Computed values

| formula | space group | case | method | remark | result |
|---|---|---|---|---|---|
| 2H-tungsten diselenide | - | beryllium dopant on a tungsten site | HSE06 | a lower state may be missing; unreliable, as a larger cell changes the relaxation energy greatly | relaxation energy for hole capture in charge state -2 0.11 eV; mean energy of the phonons coupled to hole capture by a centre of charge -2 13 meV |
| 4H-silicon carbide | - | interstitial gold atom, net spin 0 μB at charge +1 and 1 μB at charge 0, in a metastable form at charge +1 | r2SCAN | one charge is never the lowest (negative U); such values missed their lab check | structural relaxation energy of the q = +1 state from the atomic positions of the q = 0 state 0.61 eV; Huang–Rhys S of the final charge state +1 after a vertical transition at the geometry of charge state 0 26; 1D effective phonon energy ħΩ, charge +1, +1/0 CCD 21 meV; structural relaxation energy of the q = 0 state from the atomic positions of the q = +1 state 0.70 eV; Huang–Rhys S of the final charge state 0 after a vertical transition at the geometry of charge state +1 27; 1D effective phonon energy ħΩ, charge 0, +1/0 CCD 23 meV |
| monoclinic HfO2 | P21/c | Os on Hf's site, net spin 1 μB at charge -1 and 0 μB at charge -2 | HSE06 | such values missed their lab check | structural relaxation energy of the q = -1 state from the atomic positions of the q = -2 state 1.16 eV; Huang–Rhys S of the final charge state -1 after a vertical transition at the geometry of charge state -2 40; 1D effective phonon energy ħΩ, charge -1, -1/-2 CCD 24 meV; structural relaxation energy of the q = -2 state from the atomic positions of the q = -1 state 0.99 eV; Huang–Rhys S of the final charge state -2 after a vertical transition at the geometry of charge state -1 37; 1D effective phonon energy ħΩ, charge -2, -1/-2 CCD 21 meV |
| wurtzite gallium(III) nitride | - | gallium-on-nitrogen antisite defect, net spin 2 μB at charge 0 and 1 μB at charge -1 | HISS | such values missed their lab check | structural relaxation energy of the q = 0 state from the atomic positions of the q = -1 state 0.59 eV; Huang–Rhys S of the final charge state 0 after a vertical transition at the geometry of charge state -1 14; 1D effective phonon energy ħΩ, charge 0, 0/-1 CCD 35 meV; structural relaxation energy of the q = -1 state from the atomic positions of the q = 0 state 0.59 eV; Huang–Rhys S of the final charge state -1 after a vertical transition at the geometry of charge state 0 14; 1D effective phonon energy ħΩ, charge -1, 0/-1 CCD 35 meV |
| baddeleyite (zirconium dioxide) | - | tungsten dopant on a zirconium site, net spin 2 μB at charge 0 and 3 μB at charge -1 | DD-r2SCAN | such values missed their lab check | structural relaxation energy of the q = 0 state from the atomic positions of the q = -1 state 1.37 eV; Huang–Rhys S of the final charge state 0 after a vertical transition at the geometry of charge state -1 36; 1D effective phonon energy ħΩ, charge 0, 0/-1 CCD 33 meV; 1D effective phonon energy ħΩ, charge -1, 0/-1 CCD 26 meV |
| beta-Si3N4 | P63/m | Ga on Si's site, net spin 1 μB at charge 0 and 0 μB at charge -1 | HSE06 | from an extrapolated curve; such values missed their lab check | structural relaxation energy of the q = 0 state from the atomic positions of the q = -1 state 0.66 eV; Huang–Rhys S of the final charge state 0 after a vertical transition at the geometry of charge state -1 10 |
| low quartz (silicon dioxide) | - | interstitial copper atom, net spin 0 μB at charge +1 and 1 μB at charge 0 | DD-r2SCAN | one charge is never the lowest (negative U); such values missed their lab check | structural relaxation energy of the q = +1 state from the atomic positions of the q = 0 state 3.18 eV |
| zinc-blende SiGe | F-43m | Cr on Si's site, an ordered alloy, net spin 2 μB at charge 0 and 3 μB at charge -1 | HISS | may be a broken-symmetry spin state; such values missed their lab check | structural relaxation energy of the q = 0 state from the atomic positions of the q = -1 state 0.14 eV; Huang–Rhys S of the final charge state 0 after a vertical transition at the geometry of charge state -1 11; 1D effective phonon energy ħΩ, charge 0, 0/-1 CCD 14 meV; structural relaxation energy of the q = -1 state from the atomic positions of the q = 0 state 0.13 eV; Huang–Rhys S of the final charge state -1 after a vertical transition at the geometry of charge state 0 10; 1D effective phonon energy ħΩ, charge -1, 0/-1 CCD 13 meV |
| zincite (zinc(II) oxide) | - | palladium dopant on a zinc site, net spin 2 μB at charge 0 and 1 μB at charge -1 | r2SCAN | one charge would lose its carrier to a band; from an extrapolated curve; such values missed their lab check | structural relaxation energy of the q = -1 state from the atomic positions of the q = 0 state 0.81 eV; Huang–Rhys S of the final charge state -1 after a vertical transition at the geometry of charge state 0 40 |
| diamond cubic silicon | - | aluminum–vacancy pair (Al_{Si}–V_{Si}), net spin 2 μB at charge -1 and 1 μB at charge -2 | DD-r2SCAN | the spin is unsure; it has rearranged away from the named sites; such values missed their lab check | structural relaxation energy of the q = -1 state from the atomic positions of the q = -2 state 0.06 eV; Huang–Rhys S of the final charge state -1 after a vertical transition at the geometry of charge state -2 5.1; 1D effective phonon energy ħΩ, charge -1, -1/-2 CCD 12 meV; structural relaxation energy of the q = -2 state from the atomic positions of the q = -1 state 0.13 eV; Huang–Rhys S of the final charge state -2 after a vertical transition at the geometry of charge state -1 6.8; 1D effective phonon energy ħΩ, charge -2, -1/-2 CCD 19 meV |
| IGZO | #10 | aluminum-vacancy pair (Al_{Ga}–V_{O}), with its cations ordered, on the O site with 1 Ga + 3 In neighbours at a mean 2.15 Å, net spin 1 μB at charge +1 and 0 μB at charge 0, in a metastable form at charge 0 | HSE06 | one charge is never the lowest (negative U); the pair isn't bound at some charges; such values missed their lab check | structural relaxation energy of the q = +1 state from the atomic positions of the q = 0 state 0.97 eV; Huang–Rhys S of the final charge state +1 after a vertical transition at the geometry of charge state 0 43; 1D effective phonon energy ħΩ, charge +1, +1/0 CCD 18 meV; 1D effective phonon energy ħΩ, charge 0, +1/0 CCD 19 meV; spectral width of the emission at T = 0 K (h⁺ capture, initial q = 0) 0.44 eV |
| alpha-Al2O3 | R-3c | Ir on Al's site, net spin 1 μB at charge -3 and 0 μB at charge -4 | r2SCAN | one charge is never the lowest (negative U); an unsure charge correction; such values missed their lab check | structural relaxation energy of the q = -3 state from the atomic positions of the q = -4 state 1.81 eV; structural relaxation energy of the q = -4 state from the atomic positions of the q = -3 state 1.84 eV |